Relaxed structures from a DFT study of an O vacancy near the interface of amorphous HfO2 on amorphous SiO2 (model 2)

They can include metastable forms and reference structures, such as a clean host or a free molecule. Learned potentials proposed many of the starting structures, and made any amorphous part.

A reaction's end (FHHf40O149Si35), relaxed in r2SCAN:
226
Lattice="11 0 0 0 11 0 0 0 24.807" pbc="T T T"
Hf 7.703 1.769 0.301
O 4.958 9.382 0.436
O 2.42 9.883 0.436
O 7.241 8.018 0.502
Hf 1.397 0.724 0.669
O 0.724 7.673 0.694
O 8.704 3.325 1.037
Hf 6.622 4.492 1.1
O 5.308 6.154 1.144
Hf 8.6 9.279 1.288
O 4.509 3.835 1.427
Hf 10.514 4.202 1.46
Hf 4.5 1.857 1.608
O 0.273 2.21 1.619
Hf 3.347 5.542 1.621
O 8.209 0.232 1.715
Hf 5.391 8.024 1.828
O 3.358 7.748 1.944
O 6.501 2.294 1.983
O 1.532 4.491 2.14
Hf 1.537 8.693 2.15
O 0.636 10.651 2.22
O 9.869 8.526 2.503
O 2.726 1.242 2.568
O 7.362 5.26 2.681
O 6.812 9.225 2.832
O 5.096 0.322 2.89
O 10.219 5.487 2.978
Hf 7.048 0.368 3.36
Hf 0.634 1.386 3.519
O 1.127 7.241 3.565
O 3.233 5.659 3.661
O 5.389 7.202 3.897
Hf 1.232 5.164 4.007
Hf 10.087 7.303 4.027
O 2.269 9.631 4.146
Hf 3.587 0.193 4.292
O 10.985 3.197 4.351
Hf 7.155 5.526 4.567
O 7.52 1.791 4.685
O 10.166 0.759 4.752
O 8.219 7.297 4.823
O 7.867 10.146 4.908
O 1.95 1.318 5.027
O 5.472 4.426 4.995
Hf 6.44 8.604 4.992
O 4.424 1.896 5.058
O 4.954 9.998 5.224
O 10.701 8.887 5.257
O 8.09 4.075 5.427
Hf 4.218 6.007 5.409
O 10.948 5.975 5.481
Hf 9.419 2.591 5.648
O 2.393 4.535 5.639
Hf 6.144 2.681 5.954
Hf 1.637 8.969 5.955
O 6.216 6.664 6.128
Hf 9.453 10.36 6.121
Hf 2.872 2.728 6.21
O 3.023 7.492 6.194
O 2.8 10.422 6.832
O 6.011 0.913 7.027
O 6.327 8.924 7.015
O 8.892 1.082 7.084
O 10.012 3.787 7.21
O 4.494 3.138 7.264
Hf 0.053 5.557 7.38
O 8.906 8.931 7.525
O 0.311 10.124 7.461
Hf 4.852 10.252 7.497
O 4.356 5.687 7.638
Hf 7.452 7.351 7.73
O 0.968 7.536 7.737
O 1.812 2.169 7.775
O 7.105 3.268 7.751
O 9.352 6.435 8.019
O 1.822 5.021 8.233
Hf 2.951 6.852 8.327
Hf 1.7 0.208 8.644
Hf 7.257 1.246 8.7
O 3.918 8.637 8.741
Hf 5.309 4.137 8.817
O 6.968 5.54 8.785
Hf 10.468 8.589 8.752
Hf 8.695 4.312 8.91
O 3.61 0.522 9.066
O 6.089 10.555 9.071
Hf 1.464 3.419 9.485
O 10.691 4.622 9.486
O 7.157 8.056 9.501
O 8.796 2.441 9.62
O 5.835 2.335 9.711
O 0.523 1.562 9.761
O 3.46 3.414 10.042
O 1.673 9.583 10.038
O 10.209 10.03 10.163
O 8 0.155 10.369
O 2.916 6.755 10.383
O 10.715 7.447 10.418
O 5.16 5.295 10.504
Hf 9.787 1.017 10.8
Hf 4.378 1.354 10.828
O 8.629 5.397 10.752
Hf 3.504 8.726 10.786
Hf 6.571 9.595 10.771
Hf 6.802 6.462 10.929
O 5.315 7.957 11.238
O 4.638 10.339 11.188
O 1.446 4.507 11.251
Hf 10.599 5.46 11.392
Hf 3.446 5.007 11.624
Hf 0.264 9.044 11.73
O 7.916 8.076 11.805
O 2.693 1.468 11.926
O 9.929 3.413 11.936
O 0.248 0.428 12.162
O 5.906 1.308 12.159
O 2.232 9.077 12.629
O 8.592 1.379 12.686
O 0.37 7.117 12.715
O 6.525 5.941 12.816
Si 1.472 1.183 12.936
O 4.719 4.014 12.857
O 7.22 10.144 12.852
O 9.797 9.38 13.034
Si 7.074 0.777 13.056
Si 8.891 2.981 13.079
O 7.411 3.56 13.112
Si 8.29 8.868 13.143
O 2.72 5.982 13.237
Si 6.127 4.535 13.463
O 1.124 2.552 13.736
O 0.243 4.995 13.738
Si 1.272 6.294 13.814
H 1.65 0.286 14.062
F 3.637 10.695 14.064
Si 2.65 9.447 14.172
O 9.649 3.088 14.516
Si 0.199 3.572 14.546
O 7.929 8.135 14.522
O 6.875 1.025 14.619
O 3.709 8.409 14.819
O 6.144 4.61 15.09
O 1.352 9.394 15.188
O 1.304 6.84 15.341
O 8.481 5.792 15.684
O 5.84 9.833 15.694
Si 6.023 0.422 15.841
Si 8.595 7.43 15.821
O 10.084 8.022 15.883
O 4.573 1.139 15.97
O 0.742 3.892 16.025
Si 0.677 8.162 16.056
Si 4.676 8.762 16.061
Si 7.284 4.784 16.218
O 5.332 7.363 16.452
O 7.737 3.321 16.743
O 2.636 2.475 17.075
O 6.864 0.839 17.163
O 7.792 7.821 17.183
Si 4.087 1.853 17.342
O 3.835 9.38 17.306
Si 1.357 3.381 17.424
O 6.677 5.472 17.558
Si 6.413 7.051 17.607
Si 6.848 2.373 17.714
O 0.919 8.305 17.653
O 5.286 2.868 17.761
O 0.145 2.61 18.198
O 1.891 4.538 18.445
O 3.962 0.751 18.517
Si 3.641 10.19 18.699
O 5.802 7.491 18.995
Si 0.845 9.075 19.095
O 7.458 2.343 19.184
O 2.127 10.031 19.182
O 10.568 10.065 19.25
O 9.57 4.328 19.536
Si 10.57 3.036 19.658
O 4.605 9.636 19.862
Si 2.05 4.412 20.07
O 8.169 10.904 20.109
Si 5.294 8.261 20.301
Si 8.151 1.494 20.353
O 9.735 1.878 20.388
O 0.818 8.088 20.376
Si 9.48 10.007 20.449
O 3.496 3.845 20.511
O 9.055 8.465 20.504
O 0.869 3.402 20.564
O 7.839 6.231 20.555
Si 9.052 5.184 20.819
O 1.861 5.827 20.779
O 4.315 7.296 21.141
O 6.581 8.563 21.212
O 10.3 6.058 21.291
Si 7.926 7.678 21.305
Si 0.715 6.804 21.354
O 5.944 4.107 21.582
O 7.354 1.891 21.698
Si 4.366 3.937 21.873
O 10.04 10.4 21.91
O 8.549 4.189 21.993
Si 7.187 3.384 22.329
O 4.209 2.462 22.595
O 3.923 5.265 22.717
Si 4.327 6.862 22.707
O 0.929 7.101 22.918
O 8.277 7.508 22.879
O 3.882 10.73 23.192
O 5.809 6.931 23.321
O 3.498 8.059 23.466
Si 9.969 10.839 23.46
Si 4.228 1.249 23.65
O 8.819 0.936 23.758
O 0.387 0.499 23.854
O 6.872 3.236 23.913
Si 7.256 6.985 24.022
Si 3.688 9.467 24.267
Si 0.954 6.483 24.432
O 9.613 9.62 24.479
O 7.668 5.587 24.632
O 5.518 1.196 24.672
O 10.862 5.292 24.693
O 3.111 1.664 24.799
O 2.407 5.848 24.75

A reaction's end (FHHf40O149Si35), relaxed in r2SCAN:
226
Lattice="11 0 0 0 11 0 0 0 24.807" pbc="T T T"
O 3.123 1.656 0.005
Hf 7.717 1.757 0.317
O 4.959 9.363 0.416
O 2.429 9.875 0.437
O 7.246 8.035 0.47
Hf 1.405 0.711 0.66
O 0.728 7.676 0.694
O 8.721 3.324 1.031
Hf 6.642 4.511 1.07
O 5.324 6.157 1.133
Hf 8.616 9.26 1.295
O 4.542 3.829 1.419
Hf 10.537 4.19 1.457
Hf 4.518 1.849 1.617
O 0.291 2.196 1.617
Hf 3.365 5.533 1.61
O 8.233 0.215 1.72
Hf 5.403 8.024 1.818
O 3.374 7.739 1.945
O 6.523 2.252 2.007
O 1.558 4.475 2.133
Hf 1.552 8.683 2.148
O 0.657 10.641 2.222
O 9.889 8.506 2.509
O 2.747 1.238 2.581
O 7.39 5.254 2.667
O 6.832 9.207 2.826
O 5.105 0.289 2.882
O 10.247 5.466 2.98
Hf 7.06 0.356 3.355
Hf 0.674 1.374 3.519
O 1.157 7.221 3.563
O 3.266 5.637 3.652
O 5.416 7.185 3.897
Hf 1.264 5.143 4.004
Hf 10.119 7.281 4.028
O 2.297 9.618 4.146
Hf 3.618 0.173 4.301
O 0.019 3.181 4.351
Hf 7.189 5.503 4.556
O 7.552 1.763 4.691
O 10.208 0.74 4.756
O 8.25 7.275 4.818
O 7.902 10.124 4.898
O 1.985 1.305 5.036
O 5.508 4.405 5.001
Hf 6.475 8.584 4.989
O 4.467 1.875 5.063
O 4.994 9.984 5.228
O 10.736 8.864 5.255
O 8.12 4.049 5.421
Hf 4.258 5.99 5.397
O 10.983 5.949 5.48
Hf 9.454 2.567 5.645
O 2.429 4.517 5.637
Hf 6.186 2.656 5.963
Hf 1.671 8.95 5.952
O 6.259 6.647 6.125
Hf 9.484 10.339 6.114
Hf 2.913 2.713 6.212
O 3.075 7.483 6.188
O 2.845 10.4 6.836
O 6.055 0.892 7.046
O 6.372 8.909 7.018
O 8.929 1.058 7.087
O 10.044 3.762 7.204
O 4.536 3.117 7.271
Hf 0.099 5.527 7.38
O 0.349 10.101 7.448
O 8.951 8.907 7.524
Hf 4.897 10.227 7.507
O 4.404 5.672 7.639
Hf 7.497 7.331 7.729
O 1.014 7.51 7.714
O 1.846 2.148 7.773
O 7.156 3.242 7.762
O 9.403 6.417 8.021
O 1.874 5.002 8.236
Hf 3.003 6.849 8.311
Hf 1.741 0.171 8.639
Hf 7.311 1.22 8.722
Hf 10.524 8.557 8.737
Hf 5.356 4.114 8.819
O 7.018 5.519 8.789
O 3.967 8.625 8.755
Hf 8.742 4.267 8.913
O 3.637 0.509 9.094
O 6.114 10.547 9.099
Hf 1.524 3.386 9.479
O 10.742 4.578 9.469
O 7.186 8.045 9.498
O 8.866 2.398 9.638
O 5.888 2.32 9.723
O 0.594 1.517 9.79
O 3.513 3.389 10.045
O 1.692 9.515 9.979
O 10.242 9.985 10.166
O 8.054 0.128 10.387
O 2.955 6.741 10.367
O 10.765 7.388 10.396
O 5.209 5.273 10.511
Hf 9.873 0.955 10.831
Hf 4.413 1.349 10.839
O 8.674 5.362 10.753
Hf 3.511 8.714 10.815
Hf 6.586 9.584 10.79
Hf 6.848 6.453 10.908
O 1.517 4.502 11.233
O 5.337 7.938 11.23
O 4.643 10.326 11.231
Hf 10.649 5.409 11.373
Hf 3.47 5.057 11.597
Hf 0.259 8.955 11.722
O 7.927 8.08 11.801
O 10.054 3.37 11.922
O 2.783 1.479 12.027
O 0.375 0.288 12.194
O 5.961 1.292 12.156
O 2.159 9.025 12.604
O 8.681 1.352 12.688
O 0.328 6.962 12.747
O 6.575 5.926 12.806
O 7.501 3.545 12.938
O 4.754 4.002 12.867
O 7.258 10.154 12.879
Si 1.642 0.932 13.048
Si 8.984 2.966 13.047
O 9.824 9.323 13.047
Si 7.141 0.791 13.056
Si 8.306 8.859 13.146
O 2.802 6.091 13.192
Si 6.227 4.483 13.383
O 0.55 4.785 13.795
Si 1.343 6.23 13.837
O 1.094 2.132 14.01
Si 2.253 9.879 14.063
H 3.863 3.834 14.201
O 9.692 3.114 14.492
O 7.912 8.142 14.513
O 6.942 1.135 14.607
Si 0.304 3.399 14.622
O 3.684 9.402 14.661
F 3.249 3.811 14.937
O 6.244 4.404 14.995
O 1.098 9.428 15.15
O 1.296 6.881 15.329
O 8.4 5.827 15.723
O 5.95 10 15.795
Si 6.123 0.59 15.878
Si 8.49 7.454 15.857
O 4.626 1.222 16.008
O 9.995 7.966 16.024
Si 4.58 9.153 15.975
O 0.659 3.74 16.147
Si 0.594 8.164 16.062
Si 7.202 4.827 16.212
O 5.045 7.625 16.194
O 7.756 3.518 16.97
O 7.534 7.869 17.104
O 6.961 1.016 17.186
O 2.608 2.373 17.206
O 6.283 5.591 17.295
O 3.766 9.591 17.297
Si 4.115 1.896 17.409
Si 6.075 7.173 17.372
Si 1.324 3.276 17.526
O 0.926 8.357 17.644
Si 6.857 2.499 17.842
O 5.283 2.946 17.83
O 0.154 2.486 18.345
O 1.838 4.477 18.505
O 4.072 0.816 18.618
Si 3.59 10.291 18.745
O 5.471 7.519 18.8
Si 0.821 9.131 19.084
O 10.515 10.085 19.245
O 2.051 10.163 19.167
O 7.426 2.388 19.323
O 9.597 4.281 19.587
Si 10.577 2.983 19.774
O 4.464 9.622 19.915
Si 2.023 4.401 20.124
Si 5.163 8.212 20.209
O 8.127 10.916 20.169
O 0.825 8.127 20.364
O 9.012 8.457 20.441
Si 8.124 1.497 20.457
O 9.71 1.862 20.528
O 3.486 3.856 20.544
O 7.823 6.186 20.486
Si 9.441 9.998 20.452
O 0.867 3.389 20.679
Si 9.05 5.176 20.824
O 1.827 5.837 20.784
O 6.516 8.482 21.023
O 4.261 7.234 21.115
Si 7.874 7.647 21.206
O 10.268 6.105 21.276
Si 0.694 6.838 21.342
O 5.937 4.126 21.622
O 7.325 1.893 21.802
Si 4.358 3.941 21.901
O 10.018 10.342 21.921
O 8.536 4.21 22.024
Si 7.176 3.41 22.378
O 4.213 2.462 22.612
Si 4.295 6.86 22.694
O 3.908 5.26 22.751
O 8.209 7.538 22.794
O 0.909 7.112 22.914
O 3.884 10.733 23.192
O 5.776 6.967 23.304
O 3.469 8.069 23.436
Si 9.975 10.804 23.465
Si 4.238 1.245 23.659
O 0.397 0.468 23.845
O 8.833 0.906 23.783
O 6.863 3.257 23.964
Si 7.234 7.016 23.977
Si 3.685 9.462 24.253
Si 0.953 6.49 24.427
O 9.634 9.587 24.489
O 7.657 5.618 24.587
O 5.531 1.188 24.679
O 10.87 5.292 24.695
O 2.408 5.86 24.752

A reaction's end (FHHf40O149Si35), relaxed in r2SCAN:
226
Lattice="11 0 0 0 11 0 0 0 24.807" pbc="T T T"
O 3.119 1.663 0.003
Hf 7.728 1.768 0.313
O 4.966 9.365 0.427
O 7.252 8.011 0.496
O 2.434 9.89 0.455
Hf 1.399 0.725 0.671
O 0.745 7.683 0.703
O 8.72 3.333 1.048
Hf 6.637 4.498 1.101
O 5.32 6.158 1.163
Hf 8.61 9.267 1.304
O 4.529 3.837 1.445
Hf 10.529 4.205 1.511
Hf 4.514 1.857 1.617
O 0.292 2.216 1.631
O 8.234 0.23 1.718
Hf 3.366 5.543 1.656
Hf 5.407 8.031 1.835
O 6.52 2.288 1.992
O 3.377 7.755 1.965
O 1.549 4.497 2.179
Hf 1.554 8.704 2.163
O 0.653 10.663 2.233
O 9.898 8.531 2.514
O 2.744 1.252 2.583
O 7.395 5.293 2.66
O 6.84 9.231 2.83
O 5.113 0.319 2.891
O 10.237 5.502 3.023
Hf 7.069 0.383 3.36
Hf 0.676 1.401 3.531
O 1.158 7.256 3.58
O 3.257 5.667 3.695
O 5.417 7.225 3.914
Hf 1.256 5.181 4.047
Hf 10.125 7.323 4.054
O 2.29 9.661 4.162
Hf 3.618 0.214 4.308
O 0.011 3.217 4.356
Hf 7.192 5.556 4.551
O 7.569 1.802 4.677
O 10.21 0.784 4.772
O 8.252 7.328 4.825
O 7.9 10.164 4.91
O 1.986 1.355 5.048
O 4.467 1.924 5.047
O 5.512 4.464 4.979
Hf 6.473 8.626 5.006
O 4.989 10.025 5.235
O 10.734 8.912 5.276
O 8.117 4.092 5.399
Hf 4.263 6.044 5.428
O 10.993 6.011 5.522
Hf 9.449 2.62 5.651
O 2.404 4.562 5.689
Hf 6.192 2.715 5.94
Hf 1.67 8.996 5.978
O 6.277 6.685 6.135
Hf 9.486 10.389 6.125
Hf 2.925 2.76 6.226
O 3.078 7.541 6.212
O 2.833 10.459 6.847
O 6.046 0.947 7.019
O 6.348 8.938 7.029
O 8.924 1.109 7.095
O 4.569 3.209 7.224
O 10.02 3.839 7.21
Hf 0.124 5.575 7.43
O 8.922 8.987 7.538
O 0.347 10.133 7.484
Hf 4.889 10.288 7.509
O 4.409 5.756 7.627
O 7.171 3.285 7.739
Hf 7.506 7.387 7.741
O 1.903 2.23 7.822
O 1.034 7.586 7.751
O 9.462 6.549 8.075
O 1.87 5.101 8.313
Hf 2.999 6.91 8.358
Hf 1.746 0.23 8.646
Hf 7.311 1.264 8.679
Hf 10.488 8.579 8.745
Hf 5.357 4.229 8.778
O 7.08 5.576 8.776
O 3.963 8.71 8.793
Hf 8.752 4.294 8.929
O 3.675 0.614 9.057
O 6.146 10.588 9.06
O 10.74 4.583 9.495
O 7.19 8.095 9.517
O 0.403 1.524 9.602
Hf 1.546 3.387 9.566
O 5.865 2.374 9.688
O 8.787 2.454 9.666
O 3.606 3.67 9.871
O 1.748 9.674 10.087
O 10.253 9.996 10.197
O 8.068 0.161 10.35
O 5.227 5.471 10.426
O 2.958 6.873 10.419
O 10.812 7.427 10.428
Hf 9.847 1.016 10.799
Hf 4.428 1.508 10.785
O 8.69 5.394 10.798
Hf 3.548 8.823 10.849
Hf 6.601 9.653 10.771
Hf 6.886 6.511 10.947
O 2.354 2.099 11.185
O 1.539 4.664 11.215
O 4.662 10.46 11.152
O 5.372 8.053 11.305
Hf 10.675 5.498 11.38
Hf 3.528 5.129 11.545
Hf 0.301 9.033 11.737
O 7.993 8.085 11.834
O 10.069 3.293 11.893
O 5.987 1.331 12.118
O 0.481 0.467 12.173
Si 1.708 1.448 12.529
O 4.791 3.858 12.582
O 8.657 1.334 12.708
O 2.13 9.209 12.726
O 6.47 5.879 12.793
O 0.423 7.093 12.774
F 3.152 0.805 12.932
O 7.251 10.152 12.872
Si 9.006 2.931 13.047
O 9.847 9.462 13.027
Si 7.115 0.788 13.053
O 7.547 3.57 13.059
Si 8.355 8.906 13.155
Si 6.139 4.403 13.319
O 2.834 5.996 13.256
O 1.352 2.449 13.747
O 0.389 4.901 13.681
Si 1.366 6.245 13.829
Si 2.197 9.628 14.332
O 9.8 3 14.465
Si 0.349 3.482 14.493
O 8.035 8.173 14.541
H 2.147 0.049 14.629
O 6.863 1.057 14.61
O 3.582 8.934 14.775
O 5.975 4.342 14.938
O 0.928 9.146 15.236
O 1.356 6.678 15.401
O 8.19 5.69 15.546
O 5.882 9.83 15.691
Si 6.048 0.419 15.839
Si 8.444 7.279 15.825
O 4.552 1.046 15.985
O 0.818 3.816 15.989
Si 4.583 8.915 16.022
Si 7.035 4.676 16.106
O 9.988 7.54 16.126
Si 0.55 7.876 16.169
O 5.076 7.416 16.293
O 7.647 3.318 16.736
O 2.616 2.371 17.08
O 7.547 7.687 17.117
O 6.875 0.82 17.169
O 3.814 9.451 17.331
Si 4.069 1.777 17.362
Si 1.367 3.319 17.417
O 6.293 5.396 17.352
Si 6.114 6.983 17.461
Si 6.823 2.347 17.733
O 0.892 8.142 17.735
O 5.254 2.807 17.766
O 0.129 2.581 18.178
O 1.916 4.474 18.431
O 3.952 0.741 18.595
Si 3.588 10.187 18.747
O 5.535 7.384 18.884
Si 0.807 9.014 19.119
O 7.454 2.331 19.192
O 2.057 10.017 19.159
O 10.527 10.007 19.236
O 9.59 4.299 19.534
Si 10.573 2.997 19.649
O 4.514 9.57 19.901
Si 2.052 4.374 20.06
O 8.148 10.883 20.119
Si 5.189 8.159 20.244
Si 8.142 1.473 20.361
O 9.729 1.847 20.382
O 0.81 8.089 20.445
O 0.882 3.347 20.547
O 3.501 3.838 20.526
O 7.833 6.172 20.503
O 9.027 8.432 20.488
Si 9.454 9.972 20.45
O 1.822 5.793 20.748
Si 9.054 5.149 20.81
O 6.528 8.456 21.07
O 4.248 7.226 21.153
Si 7.888 7.622 21.246
O 10.277 6.044 21.306
Si 0.703 6.77 21.372
O 5.94 4.106 21.606
O 7.342 1.876 21.702
Si 4.362 3.926 21.894
O 10.023 10.371 21.908
O 8.55 4.16 21.987
Si 7.184 3.369 22.338
O 4.214 2.446 22.602
Si 4.286 6.843 22.73
O 3.906 5.238 22.755
O 8.217 7.502 22.829
O 0.94 7.04 22.936
O 3.882 10.724 23.201
O 5.768 6.954 23.332
O 3.463 8.058 23.471
Si 9.966 10.816 23.459
Si 4.235 1.238 23.663
O 8.83 0.929 23.759
O 0.389 0.467 23.858
O 6.883 3.219 23.923
Si 7.228 6.991 24.006
Si 3.686 9.46 24.272
Si 0.967 6.471 24.466
O 9.603 9.601 24.479
O 7.639 5.582 24.594
O 5.526 1.187 24.684
O 10.87 5.291 24.744
O 2.422 5.842 24.787

A reaction's end (FHHf40O149Si35), relaxed in r2SCAN:
226
Lattice="11 0 0 0 11 0 0 0 24.807" pbc="T T T"
Hf 7.722 1.757 0.303
O 4.967 9.367 0.422
O 2.433 9.882 0.441
O 7.257 8.017 0.485
Hf 1.406 0.719 0.656
O 0.719 7.685 0.72
O 8.726 3.32 1.024
Hf 6.633 4.497 1.076
O 5.317 6.153 1.131
Hf 8.613 9.264 1.298
O 4.525 3.833 1.408
Hf 10.53 4.2 1.459
Hf 4.518 1.855 1.603
O 0.295 2.207 1.614
Hf 3.357 5.541 1.603
O 8.23 0.224 1.715
Hf 5.408 8.02 1.818
O 3.377 7.745 1.942
O 6.519 2.284 1.982
O 1.551 4.488 2.131
Hf 1.562 8.697 2.158
O 0.659 10.653 2.222
O 9.885 8.527 2.521
O 2.75 1.244 2.57
O 7.384 5.268 2.656
O 6.832 9.216 2.826
O 5.116 0.311 2.879
O 10.243 5.48 2.983
Hf 7.068 0.362 3.355
Hf 0.674 1.385 3.513
O 3.265 5.645 3.647
O 1.159 7.236 3.571
O 5.415 7.196 3.894
Hf 1.264 5.155 4.003
Hf 10.119 7.292 4.029
O 2.301 9.629 4.142
Hf 3.621 0.187 4.289
O 0.027 3.196 4.35
Hf 7.19 5.523 4.546
O 10.206 0.758 4.75
O 7.558 1.782 4.679
O 8.249 7.295 4.814
O 7.9 10.139 4.899
O 1.987 1.31 5.028
O 5.514 4.421 4.995
Hf 6.472 8.597 4.987
O 4.462 1.888 5.055
O 4.991 9.999 5.222
O 10.735 8.877 5.259
O 8.146 4.076 5.387
Hf 4.254 6.002 5.394
O 10.987 5.965 5.483
Hf 9.46 2.592 5.639
O 2.431 4.526 5.631
Hf 6.184 2.665 5.945
Hf 1.674 8.957 5.948
O 6.26 6.664 6.122
Hf 9.489 10.355 6.107
Hf 2.908 2.721 6.208
O 3.07 7.492 6.185
O 2.84 10.403 6.837
O 6.064 0.906 7.024
O 6.365 8.925 7.014
O 8.936 1.075 7.083
O 10.048 3.786 7.204
O 4.535 3.134 7.257
Hf 0.102 5.552 7.382
O 8.937 8.937 7.524
O 0.344 10.112 7.45
Hf 4.894 10.246 7.502
O 4.398 5.69 7.621
O 7.179 3.266 7.723
Hf 7.492 7.355 7.728
O 1.02 7.529 7.726
O 1.822 2.157 7.758
O 9.411 6.457 8.024
O 1.876 5.015 8.23
Hf 3.007 6.869 8.329
Hf 1.738 0.176 8.637
Hf 7.34 1.231 8.69
Hf 10.509 8.563 8.73
Hf 5.372 4.155 8.778
O 7.024 5.535 8.774
O 3.977 8.635 8.761
Hf 8.743 4.281 8.91
O 3.644 0.549 9.047
O 6.123 10.585 9.083
Hf 1.512 3.4 9.46
O 10.737 4.597 9.47
O 7.166 8.06 9.496
O 8.876 2.416 9.639
O 5.901 2.36 9.659
O 0.614 1.53 9.809
O 1.724 9.552 9.998
O 3.488 3.342 10.058
O 10.279 10 10.162
O 8.093 0.121 10.339
O 2.937 6.752 10.379
O 10.761 7.402 10.396
O 5.17 5.308 10.452
Hf 9.875 0.967 10.834
Hf 4.449 1.393 10.758
O 8.661 5.37 10.751
Hf 3.515 8.719 10.839
Hf 6.58 9.61 10.779
Hf 6.826 6.459 10.916
O 1.506 4.486 11.236
O 4.64 10.349 11.154
O 5.342 7.961 11.254
Hf 10.64 5.406 11.378
Hf 3.477 5.012 11.611
Hf 0.271 8.952 11.71
O 7.918 8.063 11.807
O 6.071 1.298 11.991
O 10.027 3.4 11.957
O 0.386 0.345 12.213
O 2.919 1.387 12.192
O 2.153 9.028 12.622
O 8.685 1.35 12.696
O 4.768 3.895 12.729
O 0.346 6.955 12.74
O 6.505 5.879 12.785
O 7.262 10.157 12.856
Si 7.129 0.794 13.033
O 9.823 9.334 13.01
Si 1.64 0.91 13.115
Si 8.98 2.957 13.09
O 7.5 3.539 13.055
Si 8.306 8.864 13.135
H 3.995 0.832 13.227
O 2.813 6.022 13.23
Si 6.152 4.434 13.377
F 4.5 0.211 13.763
O 0.538 4.783 13.813
Si 1.346 6.222 13.84
O 1.182 2.174 14.055
Si 2.186 9.822 14.126
O 9.723 3.056 14.525
O 7.929 8.172 14.519
O 6.882 1.135 14.577
Si 0.312 3.402 14.648
O 3.477 9.145 14.829
O 6.073 4.423 14.996
O 0.938 9.408 15.127
O 1.304 6.872 15.33
O 8.289 5.794 15.646
O 5.849 9.968 15.737
Si 6.047 0.558 15.835
Si 8.451 7.408 15.844
Si 4.524 9.083 16.037
O 4.592 1.235 16.101
O 9.974 7.83 16.067
Si 0.554 8.126 16.067
O 0.705 3.784 16.158
Si 7.106 4.794 16.175
O 5.024 7.572 16.273
O 7.712 3.463 16.853
O 6.94 0.949 17.135
O 7.523 7.826 17.11
O 2.689 2.536 17.216
O 6.277 5.544 17.341
Si 6.077 7.13 17.425
O 3.809 9.593 17.388
Si 4.131 1.913 17.503
Si 1.35 3.343 17.558
O 0.93 8.352 17.635
Si 6.899 2.433 17.793
O 5.339 2.907 17.925
O 0.206 2.498 18.356
O 1.804 4.554 18.553
O 3.976 0.847 18.708
Si 3.593 10.292 18.82
O 5.505 7.506 18.857
Si 0.823 9.099 19.088
O 7.566 2.343 19.233
O 2.059 10.111 19.231
O 10.523 10.059 19.243
O 9.625 4.264 19.598
Si 10.611 2.971 19.792
O 4.505 9.641 19.973
Si 2.029 4.423 20.167
O 8.152 10.891 20.173
Si 5.186 8.218 20.252
Si 8.173 1.476 20.432
O 0.811 8.085 20.356
O 9.76 1.835 20.542
O 3.5 3.872 20.544
O 7.839 6.168 20.5
O 9.03 8.43 20.455
Si 9.459 9.97 20.459
O 0.891 3.383 20.705
Si 9.065 5.156 20.832
O 1.847 5.832 20.883
O 4.268 7.24 21.141
O 6.542 8.473 21.067
Si 7.894 7.626 21.228
O 10.28 6.076 21.303
Si 0.688 6.835 21.377
O 5.952 4.123 21.605
O 7.328 1.891 21.74
Si 4.376 3.939 21.901
O 10.041 10.317 21.925
O 8.553 4.185 22.025
Si 7.185 3.392 22.356
O 4.228 2.454 22.599
Si 4.305 6.854 22.716
O 3.938 5.248 22.773
O 8.233 7.511 22.814
O 0.875 7.16 22.942
O 3.886 10.724 23.19
O 5.786 6.975 23.319
O 3.471 8.06 23.458
Si 9.975 10.8 23.461
Si 4.242 1.238 23.65
O 0.39 0.476 23.848
O 8.822 0.898 23.757
O 6.869 3.235 23.939
Si 7.245 7 23.99
Si 3.69 9.461 24.261
Si 0.937 6.51 24.442
O 9.633 9.591 24.494
O 7.652 5.593 24.588
O 5.531 1.18 24.673
O 10.854 5.309 24.702
O 2.393 5.871 24.747
O 3.123 1.658 24.797
